Computed values

platinum(IV) sulfide (space group P6_3mc) / optB86b-vdW / magnetic moment: 0.00 μB per atom
Y2CuO4 (space group Cmce) / r²SCAN+rVV10 / magnetic moment: 0.00 μB per atom
LaO6Ra2Ta (space group Fm-3m) / HSE06 / magnetic moment: 0.00 μB per atom
CsI3Ra (space group P6_3/mmc) / r²SCAN+rVV10 / magnetic moment: 0.00 μB per atom
As3Mg2NbNi2 (space group Imm2) / r2SCAN / magnetic moment: 0.00 μB per atom
AgHgI4K (space group I-4) / r²SCAN+rVV10 / magnetic moment: 0.00 μB per atom
BeCN2 (space group Pmmn) / r²SCAN+rVV10 / magnetic moment: 0.00 μB per atom
lead sesquioxide (space group P2_1/c) / r²SCAN+rVV10 / magnetic moment: 0.00 μB per atom
FeInO5Sr2 (space group Ima2) / r²SCAN+U / magnetic moment: 0.00 μB per atom
F6Li3Lu (space group Pmn2_1) / r2SCAN / magnetic moment: 0.00 μB per atom
CuLiO2 (space group P6_3mc) / r2SCAN / magnetic moment: 0.00 μB per atom
MoN3V2 (space group R-3m) / PBE / magnetic moment: 0.00 μB per atom
CsCu3TiSe4 (space group Ama2) / PBE / magnetic moment: 0.00 μB per atom
Y2CuTe3I (space group P3m1) / r²SCAN+rVV10 / magnetic moment: 0.00 μB per atom
Eu2SnS4 (space group Ama2) / PBE / magnetic moment: 2.00 μB per atom
Br5ClPdTl2 (space group Cm) / r²SCAN+rVV10 / magnetic moment: 0.00 μB per atom
B4Sc3Zn (space group P-6m2) / r2SCAN / magnetic moment: 0.00 μB per atom
Ba2LaSbO6 (space group Fm-3m) / r2SCAN / magnetic moment: 0.00 μB per atom
BrO4Tm3 (space group Cmcm) / PBE (remark: 4f moments left out) / magnetic moment: 0.00 μB per atom
rubidium tetrafluoroferrate(III) (space group P-62m) / r²SCAN+U / magnetic moment: 0.00 μB per atom
CN4Si2 (space group Aea2) / r²SCAN+rVV10 / magnetic moment: 0.00 μB per atom
LaOSbSe2 (space group Pmn2_1) / r2SCAN / magnetic moment: 0.00 μB per atom
Eu2P4Y3 (space group R-3m) / r2SCAN (remark: the magnetic order is undecided) / magnetic moment: 1.65 μB per atom
Ba2O7Ru2 (space group C2) / r2SCAN / magnetic moment: 0.00 μB per atom